Simulation summary

Within DFT (PBEsol), the (100) surface of SrMgAgSn2 (I-4m2) (6.9 Å film) is found to have a work function φ of 3.7 eV.